{"formula": "unmodified molybdenum (110)", "case": "ordered monolayer of the phosphonic acid C18H39O3P (R-PO(OH)2 → RPO3* + H2, R = octadecyl), 4.77 molecules per nm², 1 per cell", "xc": "r2SCAN+rVV10 on rev-vdW-DF2 geometries", "remark": "this kind of calculation missed its lab check; such changes were mostly too negative", "Φ_coated − Φ_uncoated [eV]": -1.29}
{"formula": "(001) face of bare monoclinic HfO2", "case": "ordered monolayer of the amine C6H7N (R-NH2 → RNH2*, R = phenyl), 2.53 molecules per nm², 2 per cell", "xc": "r2SCAN+rVV10 on rev-vdW-DF2 geometries", "remark": "this kind of calculation missed its lab check; such changes were mostly too negative; includes a rearrangement of the surface", "vacuum level shift ΔE_vac on coating, excluding band bending [eV]": -1.51}